{"compound": "B diffusion along the coincidence interface of Rh(111) with bcc Ta(110)", "system": "near-coincidence match 6:5, rotated through 19.5°, Ta layer strained in plane by -0.4% and -2.4%", "method": "r2SCAN meta-GGA", "remark": "this method missed its lab check; an idealized interface", "interstitial B Em ∥ [-101] [eV]": 1.68, "interstitial B Em ∥ [1-21] [eV]": 1.74}